{"compound": "yttrium tungsten oxide (Y2WO6)", "space_group": "P212121, #19", "system": "(011) surface plane, a half-occupied layer of O termination above a half-occupied layer of O and WO, from the bulk band edges", "method": "HSE", "valence band maximum below the vacuum level [eV]": 8.5}
{"compound": "sinoite (Si2N2O)", "system": "defect pair of Al at the Si position and C at the N position", "method": "r²SCAN", "remark": "the host may rearrange around Al_Si–C_N(+2)", "metastable (2+/1+) defect level above the top of the valence band [eV]": 0.48}
{"compound": "ordered Hf0.5Zr0.5Au2", "space_group": "P4/mmm, #123", "system": "(100) surface plane, a half-occupied layer of HfAu2 termination above ZrAu2", "method": "r²SCAN", "surface energy γ [J/m2]": 1.7}
{"compound": "Sc-Pt-Ag-In compound Sc4PtAg2In", "space_group": "R-3m, #166", "system": "(01-12) surface plane, Ag termination above Sc", "method": "r²SCAN", "shift of the outer Ag atoms toward the vacuum, relative to the slab midplane [Å]": -0.23}
{"compound": "Mg(ClO4)2", "space_group": "P21/c, #14", "system": "(010) surface plane, O termination above Cl and O", "method": "r²SCAN", "offset of occupied surface levels above the VB edge [eV]": 0.92, "isotropic surface stress f (tensile positive) [N/m]": 0.1}
{"compound": "paracostibite (CoSbS)", "system": "interstitial H, in the growth regime where the defect forms most readily", "method": "r2SCAN with HSE06 band edges", "formation energy at the VBM for charge state +1 [eV]": 1.02, "formation energy at the VBM for charge state 0 [eV]": 2.01, "formation energy at the VBM for charge state -1 [eV]": 3.05}
{"compound": "Sc2CrC3", "space_group": "Pbam", "system": "(131) surface, ending in C over CrC2", "method": "r²SCAN", "site-projected magnetic moment of the outermost Cr atoms [μ_B]": 2.23}
{"compound": "ordered Mg0.75Zn0.25O", "space_group": "Pmmm, #47", "system": "Li at the Zn position", "method": "r2SCAN with HSE06 band edges", "remark": "further charges may be stable", "number of unpaired electrons in the 0 charge state": 1, "number of unpaired electrons in the -1 charge state": 0.00}
{"compound": "TiBO3", "space_group": "C2/c, #15", "system": "(111) surface plane, O termination above TiBO, from the bulk band edges", "method": "HSE", "E_vac − E_CBM [eV]": 2.9}
{"compound": "NixCo1−xTiO3 (x = 0.5)", "space_group": "R-3, #148", "system": "random solid solution", "method": "r2SCAN+U", "site-averaged size of the atomic-sphere spin moment on cobalt [μ_B]": 2.58, "site-averaged size of the atomic-sphere spin moment on nickel [μ_B]": 1.69, "site-averaged size of the atomic-sphere spin moment on oxygen [μ_B]": 0.05}
{"compound": "ordered In1.75Ga0.25O3", "space_group": "C2/c, #15", "system": "F at the O position, Wyckoff position 8f (0.13, 0.37, 0.04), at the chemical potential limit most favorable to the defect", "method": "r2SCAN with HSE06 band edges", "remark": "Its formation energy is below zero at every Fermi level, so either the crystal takes up this defect in bulk, or a competing phase that would limit it isn't listed", "formation energy at the VBM for charge state +1 [eV]": -2.94, "formation energy at the VBM for charge state 0 [eV]": -0.30}
{"compound": "m-HfO2", "system": "defect pair of Ca at the Hf position and interstitial H", "method": "PBE0", "remark": "the host may rearrange around Ca_Hf–H_i(+1)", "(1+/1−) defect level above the top of the valence band [eV]": 1.28}
{"compound": "titanium tantalum carbide (Ti4Ta2C5)", "space_group": "C2/m, #12", "method": "r²SCAN", "formation energy per atom [eV atom⁻¹]": -1.0}
{"compound": "Y2O2Te", "space_group": "I4/mmm, #139", "system": "F at the O position", "method": "HSE", "(1+/0) defect level above the top of the valence band [eV]": 1.60, "donor ionization energy (1+/0) [eV]": 0.05}
{"compound": "pre-perovskite PbTiO3", "space_group": "I4/m", "system": "Pb on Ti's site", "method": "HSE", "(0/2−) defect level above the top of the valence band [eV]": 2.38, "(0/2−) defect level below the bottom of the conduction band [eV]": 1.13}
{"compound": "AsTeS3", "space_group": "P21/c, #14", "system": "(021) surface plane, S termination above S and As2S, from the bulk band edges", "method": "HSE", "E_vac − E_CBM [eV]": 4.9}
{"compound": "ZnGa2SiAs4", "space_group": "I-42m", "system": "Ga vacancy", "method": "HSE", "remark": "further charges may be stable", "(1−/2−) defect level above the top of the valence band [eV]": 0.58, "(1−/2−) defect level below the bottom of the conduction band [eV]": 1.10, "(2−/3−) defect level above the top of the valence band [eV]": 1.01, "(2−/3−) defect level below the bottom of the conduction band [eV]": 0.67}
{"compound": "filled skutterudite LaFe4Sb12", "system": "neutral Fe vacancy, iron-rich environment", "method": "r²SCAN", "formation energy before relaxation [eV]": 1.31, "net moment change [μ_B]": 0.9}
{"compound": "Ca2SnO2S2", "space_group": "C2/m, #12", "system": "(001) surface plane, S termination above Ca", "method": "r²SCAN", "surface energy γ [J/m2]": 0.4}
{"compound": "Zn2Ge2As3P", "space_group": "C2", "system": "interstitial H, in the growth that favours it most", "method": "r2SCAN with HSE06 band edges", "formation energy at the VBM for charge state +1 [eV]": 1.06, "formation energy at the VBM for charge state -1 [eV]": 2.87}
{"compound": "calcium tin fluoride (CaSn2F6)", "space_group": "P-1, #2", "system": "F interstitial", "method": "HSE", "(1+/1−) defect level above the top of the valence band [eV]": 2.02, "(1+/1−) defect level below the bottom of the conduction band [eV]": 2.28}
{"compound": "Li2GeF6", "space_group": "P42/mnm", "system": "interstitial H", "method": "r2SCAN with HSE06 band edges", "zero-phonon transition energy for hole capture by the q = -1 defect [eV]": 6.17, "relaxation energy for hole capture in charge state -1 [eV]": 3.45, "luminescence band maximum for radiative capture of a hole by the defect with charge -1 [eV]": 2.72, "photoluminescence linewidth at 300 K for recombination of a valence-band hole with the defect in charge state -1 [eV]": 1.23}
{"compound": "SrSiO3", "space_group": "P-1", "system": "interstitial Si", "method": "HSE", "remark": "further charges may be stable", "(1−/2−) defect level above the top of the valence band [eV]": 5.59, "(1−/2−) defect level below the bottom of the conduction band [eV]": 0.60}
{"compound": "chalcopyrite AgGaS2", "system": "Ag vacancy", "method": "r2SCAN with HSE06 band edges", "acceptor ionization energy (0/1−) [eV]": 0.11, "(0/1−) defect level below the bottom of the conduction band [eV]": 2.14}
{"compound": "A15 Ta3Au", "space_group": "Pm-3n, #223", "system": "(110) surface plane, a half-occupied layer of Au termination above Ta", "method": "r²SCAN", "WF [eV]": 4.4}
{"compound": "indium aluminum antimonide (InAl2Sb3)", "space_group": "Cc, #9", "system": "Sb on the In site", "method": "r2SCAN+rVV10 with HSE06 band edges", "remark": "further charges may be stable", "number of unpaired electrons in the +2 charge state": 0.00, "number of unpaired electrons in the +1 charge state": 1, "number of unpaired electrons in the 0 charge state": 0.00}
{"compound": "Ba2ScO3F", "space_group": "I4mm", "system": "Sc on Ba's site, site 2a at 0 0 0.28, in the growth that favours it most", "method": "r2SCAN with HSE06 band edges", "E_form (E_F at midgap) [eV]": 0.75}
{"compound": "BiNbO4", "space_group": "P-1", "system": "(011) surface, ending in O over O and O, from the bulk band edges", "method": "HSE", "valence band maximum below the vacuum level [eV]": 8.1}
{"compound": "Ba4Si3Br2", "space_group": "P21/c, #14", "system": "(100) surface plane, Br termination above Br and Ba, from the bulk band edges", "method": "r2SCAN+rVV10", "valence band maximum below the vacuum level [eV]": 3.8}
{"compound": "aluminum molybdenum oxide (Al2MoO6)", "space_group": "P42/mnm, #136", "system": "Mo on the Al site, in the growth regime where the defect forms most readily", "method": "r2SCAN with HSE06 band edges", "remark": "further charges may be stable; Its formation energy is below zero at every Fermi level, so either the crystal takes up this defect in bulk, or a competing phase that would limit it isn't listed", "formation energy at the VBM for charge state +3 [eV]": -5.80, "formation energy at the VBM for charge state +2 [eV]": -4.54, "formation energy at the VBM for charge state +1 [eV]": -2.51}
{"compound": "indium oxide (In2O3)", "system": "Si_i migration, bixbyite, charge state +4", "method": "r²SCAN", "remark": "this method missed its lab check", "three-dimensional diffusion barrier [eV]": 2.34}
{"compound": "Zn4P6N12Te", "space_group": "I-43m, #217", "system": "(110) surface plane, a half-occupied layer of P termination above 2 N", "method": "r²SCAN", "offset of occupied surface levels above the VB edge [eV]": 0.83, "energy of the lowest unoccupied surface state below the CBM [eV]": 3.46, "isotropic surface stress f (tensile positive) [N/m]": 2.6}